DFT results

Task: estimate the r2SCAN+rVV10 result for C₁₉H₁₄O₃ in P1̄, No. 2.
Answer: per-atom electron population of the occupied C(2p) states 2.8, carbon 2p band centre (filled states only, valence band top at zero) -4.84 eV, per-atom electron population of the occupied H(1s) states 0.7, hydrogen 1s band centre (filled states only, valence band top at zero) -5.62 eV, per-atom electron population of the occupied O(2p) states 4.4 and oxygen 2p band centre (filled states only, valence band top at zero) -3.78 eV

Q: What does DFT-r2SCAN give for Sr4PdPt2 in Cm?
A: The minimum palladium–platinum bond distance d_min is 2.89 Å, the shortest Pt–Pt bond length is 2.91 Å, the minimum strontium–platinum bond distance d_min is 3.05 Å and the minimum strontium–palladium bond distance d_min is 3.09 Å.

Task: estimate the DFT-r2SCAN result for YPt₃Zn₂ in P6₃/mmc, No. 194.
Answer: L* value 77, a* (CIELAB colour) 5, b* 7 and colour coordinate C* (CIELAB) 8

Q: What does DFT-r2SCAN give for CaPd₄In₂Al in R3̄m, No. 166?
A: The ε1 at 633 nm is -7.8 and the ε″(633 nm) is 8.8.

Q: What does DFT-r2SCAN give for BaVAsO6 in P312?
A: The me* (∥ ab) is 0.91 m0 and the electron effective mass me* along the c direction is 6.7 m0.

Q: What does DFT-r2SCAN give for ScRh₄ZnIn₂ in P4/mmm, No. 123?
A: The abs. cross section per particle volume (small sphere in water, 400–700 nm) is 14 μm²/μm³ and the abs. cross section per particle volume (small sphere in water, 700–1350 nm) is 4.8 μm²/μm³.

Q: What does DFT-r2SCAN give for KTl2PaF8 in I-4m2?
A: The enthalpy of formation is -3.25 eV atom⁻¹.

Q: What does DFT-r2SCAN give for Ti8Al2C3N3 in P-3m1?
A: The mean atoms-in-molecules (AIM) charge on Ti is 1.61 e, the mean atoms-in-molecules (AIM) charge on Al is -0.81 e, the mean atoms-in-molecules (AIM) charge on C is -1.89 e and the mean atoms-in-molecules (AIM) charge on N is -1.86 e.

Q: What does r2SCAN+U give for CrGeSbO6 in P42nm?
A: The magnetic moment per atom is 0.00 Bohr magnetons per atom.

Task: estimate the DFT-r2SCAN result for CoRuS₄ in P2₁/c, No. 14.
Answer: B/G 1.42, longitudinal sound velocity vL 7.07 km/s, S-wave velocity VS 4.26 km/s, average elastic wave velocity vm 4.71 km/s, characteristic Debye temperature Θ 574 K and lower limit of lattice thermal conductivity 1.5 W/m-K

Q: What does DFT-r2SCAN give for NiRhZnSn in F4̄3m, No. 216?
A: The per-atom electron population of the occupied Ni(3d) states is 9.0, the Ni 3d-band center vs. EF (occupied states) is -1.89 eV, the per-atom electron population of the occupied Rh(4d) states is 8.7, the Rh 4d-band center vs. EF (occupied states) is -2.83 eV, the per-atom electron population of the occupied Zn(3d) states is 10 and the Zn 3d-band center vs. EF (occupied states) is -7.71 eV.

Task: estimate the DFT-r2SCAN result for LaYAg₂Sn₂ in P3m1, No. 156.
Answer: Vzz(La) -1.65 ×10²¹ V/m², ηQ(La) 0.00, abs(CQ) for La 8.22 MHz, highest zero-field quadrupole resonance frequency of the La nuclei 1.76 MHz, Vzz(Y) -1.01 ×10²¹ V/m² and ηQ(Y) 0.00